Computed values

With HSE06, we obtain for hexagonal WNbCSn [P6̄m2, #187] a near-Fermi-level density of states (DOS, window half-width ≈ 0.2 eV) of 0.515 states/eV per atom.

Calculations on tetragonal CaZrCo₂ [P4/mmm, #123] with PBEsol yield a near-Fermi-level density of states (DOS, window half-width ≈ 0.2 eV) of 0.623 states/eV per atom, an average electron speed at the Fermi level of 2.733 10⁵ m/s, a spin polarization near the Fermi level of 6.93 % and a largest single-site spin moment (m_max) of 0.292 μB.

With r2SCAN+rVV10, we obtain for YAuNi [Imma] (on the lattice of YPtNi) a near-Fermi-level density of states (DOS, window half-width ≈ 0.2 eV) of 0.575 states/eV per atom.

With r2SCAN, we obtain for orthorhombic ScTa₅ [Cmmm, #65] a near-Fermi-level density of states (DOS, window half-width ≈ 0.2 eV) of 1.373 states/eV per atom, a direction-averaged ω_p of 4.934 eV and a ρ_0λ averaged over transport directions of 7.962 10⁻¹⁶ Ω m².

Calculations on tetragonal CoPtNi₂ [P4/mmm, #123] with r2SCAN yield a near-Fermi-level density of states (DOS, window half-width ≈ 0.2 eV) of 0.899 states/eV per atom, an average electron speed at the Fermi level of 3.366 10⁵ m/s, a spin polarization near the Fermi level of -68.78 % and a largest single-site spin moment (m_max) of 2.100 μB.

With LDA, we obtain for tetragonal LaRu₂GeP [I4mm, #107] a near-Fermi-level density of states (DOS, window half-width ≈ 0.2 eV) of 0.446 states/eV per atom.

With r2SCAN, we obtain for monoclinic Pb₂SiGe₃ [Cm, #8] (under 6 GPa pressure) a near-Fermi-level density of states (DOS, window half-width ≈ 0.2 eV) of 0.049 states/eV per atom.

Calculations on VIrPd [P63/mmc] (on the lattice of VIrCo) with PBEsol yield a near-Fermi-level density of states (DOS, window half-width ≈ 0.2 eV) of 0.928 states/eV per atom.

With PBEsol, we obtain for rhombohedral BaZnInSn [R3m, #160] a near-Fermi-level density of states (DOS, window half-width ≈ 0.2 eV) of 0.500 states/eV per atom, an average electron speed at the Fermi level of 5.112 10⁵ m/s, a Voigt–Reuss–Hill shear modulus of 15.95 GPa, a VRH Young's modulus of 42.04 GPa, a C11 of 66.33 GPa and a C12 of 33.08 GPa.

With mBEEF, we obtain for Cr3Si-type Ti₃Pt (under 4.5 GPa pressure) a near-Fermi-level density of states (DOS, window half-width ≈ 0.2 eV) of 1.145 states/eV per atom.

With vdW-DF3-opt2, we obtain for rhombohedral SnIn₂S₂Te₂ [R3m, #160] a near-Fermi-level density of states (DOS, window half-width ≈ 0.2 eV) of 0.280 states/eV per atom.

With rev-vdW-DF2, we obtain for tetragonal Hf₂GaSb₃ [P4̄m2, #115] a near-Fermi-level density of states (DOS, window half-width ≈ 0.2 eV) of 0.390 states/eV per atom.